DFT results

## CaMgGa₆ [Pmm2]
r2SCAN results
shear modulus: 15.2 GPa
Young's modulus (Y): 41.7 GPa
lateral contraction ratio ν: 0.37
mass density: 5.08 g/cm³
modulus of hydrostatic compression: 53.8 GPa
universal anisotropic index: 2.9

## β-CoGa
r2SCAN results
shear modulus: 92.7 GPa
Young's modulus (Y): 238 GPa
lateral contraction ratio ν: 0.29
mass density: 9.17 g/cm³
modulus of hydrostatic compression: 186 GPa
universal anisotropic index: 0.59

## Ba3YBi2O9 [P-3m1]
r2SCAN results
shear modulus: 71.4 GPa
Young's modulus (Y): 180 GPa
lateral contraction ratio ν: 0.26
mass density: 7.25 g/cm³
modulus of hydrostatic compression: 124 GPa
universal anisotropic index: 0.19

## sodium hexafluorotitanate (Na₂TiF₆) [P321]
r2SCAN results
shear modulus: 14.0 GPa
Young's modulus (Y): 37.2 GPa
lateral contraction ratio ν: 0.32
mass density: 2.80 g/cm³
modulus of hydrostatic compression: 34.5 GPa
universal anisotropic index: 0.43
lab value: Na2TiF6 (hexagonal, P-3m1): density 2.78 g/cm³

## W₂Ir₃Ga [P4/mmm]
r2SCAN results
shear modulus: 162 GPa
Young's modulus (Y): 414 GPa
lateral contraction ratio ν: 0.28
mass density: 19.3 g/cm³
modulus of hydrostatic compression: 311 GPa
universal anisotropic index: 0.41

## C₆H₁₂Ga₄O₁₈P₆ [P1̄]
r2SCAN+rVV10 results
shear modulus: 25.7 GPa
Young's modulus (Y): 63.9 GPa
lateral contraction ratio ν: 0.24
mass density: 2.83 g/cm³
modulus of hydrostatic compression: 37.6 GPa
universal anisotropic index: 1.0

## InSnTe₃ [P3̄1m]
r2SCAN+rVV10 results
shear modulus: 11.2 GPa
Young's modulus (Y): 29.4 GPa
lateral contraction ratio ν: 0.31
mass density: 5.94 g/cm³
modulus of hydrostatic compression: 21.7 GPa
universal anisotropic index: 4.3

## SrAuInGa₂ [Imm2]
r2SCAN results
shear modulus: 29.2 GPa
Young's modulus (Y): 75.9 GPa
lateral contraction ratio ν: 0.30
mass density: 7.86 g/cm³
modulus of hydrostatic compression: 62.8 GPa
universal anisotropic index: 0.25

## BaPd₄P₂ [Cmmm]
r2SCAN results
shear modulus: 22.6 GPa
Young's modulus (Y): 62.1 GPa
lateral contraction ratio ν: 0.37
mass density: 7.72 g/cm³
modulus of hydrostatic compression: 80.4 GPa
universal anisotropic index: 4.7

## HfZrSnN [P6̄m2]
r2SCAN results
shear modulus: 81.2 GPa
Young's modulus (Y): 207 GPa
lateral contraction ratio ν: 0.28
mass density: 9.85 g/cm³
modulus of hydrostatic compression: 153 GPa
universal anisotropic index: 0.13

## C₄H₁₀I₃NZr [P1̄]
r2SCAN+rVV10 results
shear modulus: 5.7 GPa
Young's modulus (Y): 14.0 GPa
lateral contraction ratio ν: 0.23
mass density: 3.26 g/cm³
modulus of hydrostatic compression: 7.8 GPa
universal anisotropic index: 1.0

## Bi₂NiHfO₆ [P2₁/c]
r2SCAN+U results
shear modulus: 66.5 GPa
Young's modulus (Y): 175 GPa
lateral contraction ratio ν: 0.32
mass density: 9.74 g/cm³
modulus of hydrostatic compression: 159 GPa
universal anisotropic index: 0.12